| Formula | Space group | Method | a [Å] | c lattice constant [Å] | ρ [g/cc] | Mean NN distance [Å] | Minimum nearest-neighbour distance [Å] |
|---|---|---|---|---|---|---|---|
| rhombohedral In2NAs | R3m | GGA-PBEsol | 3.861 | 19.78 | 6.216 | 2.290 | 2.159 |